Cl-terminated Si0.5Ge0.5(100)-(2×1) with one Cl per dimer atom, etch step (*GeCl)(*Si)2SiCl + HCl(g) → (*GeCl)(*Si)SiCl2 + *SiH (HCl breaking the Si-Si back bond), at the Si that starts bonded to Cl at 2.05, Si at 2.34, Si at 2.36 and Ge at 2.47 Å, whose 2.36 Å bond breaks, 1.22 nm² cell by r2SCAN+rVV10 (remark: this method missed its lab check on barriers; one random arrangement of the alloy) → activation energy from the adsorbed state 1.63 eV, TS energy relative to isolated reactants 1.46 eV, Ea (reverse) 1.54 eV, Ea,overall (largest value of later-state energy minus earlier-state energy) 1.63 eV
InP, pair made of oxygen substituting for phosphorus and silicon substituting for indium, charge +2, Cs symmetry, local vibrational mode: the highest of 7 found about its light atoms, mainly a stretch of Si-O by DFT-r2SCAN (remark: the defect has a further local mode, which wasn't calculated) → harmonic wavenumber ν̃ 867 cm⁻¹, harmonic frequency calculated in the 64-atom host supercell with one k-point 866 cm⁻¹, harmonic frequency ω with the defect oxygen atom labeled as ¹⁸O instead of ¹⁶O 836 cm⁻¹, wavenumber ν̃ in the harmonic approximation (Si-30 replacing Si-28 on the defect's Si site) 856 cm⁻¹
a free-standing (001) film of 6 cation layers cut from tetragonal (P42/nmc) HfO2, indexed on a 3.6 × 3.6 × 5.2 Å cell, with 1 HCl taken up on each face per 25 Å² cell by r2SCAN+rVV10 (remark: not checked against measurements; the film left that phase as it relaxed, and what it became depends on the search) → mean d(cation–Cl) for 1-coordinate Cl at the surface 2.44 angstrom, mean Bader charge on surface chlorine atoms coordinated to 1 cation -0.68 e, ⟨dM–O⟩ for surface μ_2-O 1.96 angstrom, average net atomic charge (Bader) of surface oxygen with 2 cation neighbors -1.25 e, ⟨dM–O⟩ for surface μ_3-O 2.04 angstrom, average net atomic charge (Bader) of surface oxygen with 3 cation neighbors -1.28 e
amorphous InGaZnO4, In atom (bonded to 5 O; 3.84 Å from the defect) at an O vacancy with one H 2.3 Å away (charge -1; as H on metal; the missing O was bonded to 1 In and 2 Ga; the metals nearest to the vacant site are Ga at 1.5 Å, Zn at 1.6 Å, Zn at 2.3 Å, Ga at 2.5 Å and Ga at 3.0 Å) by DFT-r2SCAN (remark: not checked against measurements; a learned potential made the glass; metals trap two of the electrons, and in HSE06 such forms are almost never as stable as charge +1; without the cell's charged background, about 0.2 eV higher per unit of positive charge; with the core hole its sign may differ) → In 1s binding energy shift in the initial-state approximation, relative to the In mean in the pristine film 0.40 eV, In 1s binding energy shift in the initial-state approximation, relative to the same atom without the defect -0.11 eV
attack of HF2⁻(aq) that breaks the Sn–O bond of Sn(OH)3-OSi(OH)3 (a cluster representing tin silicate), 3 further explicit waters, etchant at 1 mol/L, a path on which the metal first binds the new group by LC-ωPBE-D3(BJ)/SMD//B3LYP-D4 (remark: this method missed its lab check; includes the metal's uptake of water; the metal may hold too few waters; forms with a further bridge, which can be much lower, were left out) → Gibbs free energy of TS2 (Sn–F bond formation and 2 H transfers) relative to the separated reactants at 25 °C -28.2 kJ mol⁻¹, Gibbs free energy of the second intermediate (bond intact, new non-water ligand on the metal) relative to the separated reactants at 25 °C -69.5 kJ mol⁻¹, ΔG(separated reactants → Sn-O cleavage TS3) at 25 °C -47.4 kJ mol⁻¹
a-InGaZnO (In:Ga:Zn = 1:3:6), Ga atom (neighbours O at 1.82, 1.84, 1.85 and 1.88 Å; nearest metal Zn at 2.84 Å; 3.35 Å from the defect) at an O vacancy (charge +2; the missing O was bonded to 1 Ga and 3 Zn; nearest metals Zn at 2.2 Å, Ga at 2.3 Å, Zn at 2.5 Å, Zn at 2.6 Å and Ga at 3.1 Å) by DFT-r2SCAN (remark: not checked against measurements; a learned potential made the glass; includes a lasting rearrangement of the glass; without the cell's charged background, about 0.2 eV higher per unit of positive charge; with the core hole its sign may differ) → Ga 1s binding energy shift in the initial-state approximation, relative to the Ga mean in the pristine film -0.13 eV, Ga 1s binding energy shift in the initial-state approximation, relative to the same atom without the defect -0.32 eV
H2O2/F⁻ oxidation of the Ge-H bond in the SiGe cluster model GeH2(SiH3)-H, in water, 3 further explicit waters, etchant at 1 mol/L, its parts already together, one-step oxidation by ωB97M-V/C-PCM//B3LYP-D4 (remark: this method missed its lab check; B3LYP-D4 and ωB97M-V disagree, so the saddle may be misplaced; probably too high, as this functional overestimates saddles with a long O-O bond; ωB97M-V's barriers for Ge and SiGe are far above those from measured etch rates) → Δ‡G at 25 °C (greatest increase from the reactants or any preceding local minimum) 171.6 kJ mol⁻¹, common logarithm of the transition-state theory (TST) rate per bond per second with 1 molar pre-associated etchant at 25 °C -17.3
MgZnO2 (Pmc21), P on Mg's site, an ordered alloy by r2SCAN with HSE06 band edges (remark: an unsure finite-size correction) → ZPL energy for hole capture by the +1 charge state 3.02 eV, relaxation energy E_rel (hole capture, initial charge +1) 2.40 eV, mean phonon energy Eph for capture of a hole by the +1 charge state 37 meV, Huang–Rhys factor (lower bound) for hole capture in the +1 charge state 65.4, classical barrier ΔEb for non-radiative hole capture in the +1 charge state 0.04 eV
bare TiO2 anatase (101) surface, Cl atom (in Cl3Si; bonded to Si, and to Ti of the surface; one of 2 alike) of reacted SiCl4 (split into Cl3Si (on O and Ti) and Cl (on Ti)), coverage 0.86 per nm² by HSE06 ΔSCF on r2SCAN+rVV10 geometries (remark: its lab check passed, but had no case like this; other products may be lower) → binding energy Eb of the chlorine 2p3/2 level with respect to the vacuum level of the surface without adsorbates (calibrated to one measured line) 205.67 eV
amorphous In-Ga-Zn oxide (In:Ga:Zn = 1:2:1), Zn atom (bonded to 4 O; 3.20 Å from the defect) at an O vacancy holding one H (charge +1; as H on metal; the missing O was bonded to 2 Ga and 1 Zn; nearest metals Ga at 1.7 Å, Zn at 2.2 Å, Ga at 2.9 Å, Ga at 3.0 Å and Zn at 3.3 Å) by HSE06 on r2SCAN geometries (remark: such values missed their lab check; a learned potential made the glass; includes a lasting rearrangement of the glass) → ⁶⁷Zn quadrupolar coupling constant C_Q -30.4 MHz
Ni2Al3 (P-3m1), K impurity, rich limits set by the pure elements or spontaneous vacancies, ignoring other compounds by RPBE on r2SCAN geometries (remark: the same calculation in r2SCAN missed its lab check; this route is in doubt) → Q (V_Ni mechanism, equilibrium, Ni-rich, from the most stable site) 4.54 eV, activation energy for Al-vacancy-mediated diffusion at equilibrium under Ni-rich conditions, referenced to the most stable site 1.67 eV, activation energy for Ni-vacancy-mediated diffusion at equilibrium under Al-rich conditions, referenced to the most stable site 0.81 eV, Q (V_Al mechanism, equilibrium, Al-rich, from the most stable site) 2.89 eV
F-adsorbed Pd(111) (θ = 15.3 F/nm², initially adsorbate-free surface), removal of one surface atom as Pd(g), 0.79 nm² cell by rev-vdW-DF2//r2SCAN+rVV10 (remark: not checked against measurements; a rebuilt layer, which a real surface needn't reach; an upper bound; its electronic state is in doubt; r2SCAN+rVV10's magnetism here may be an artefact) → ΔE_removal at the most favorable site found, with any ligands drawn from the surface 4.16 eV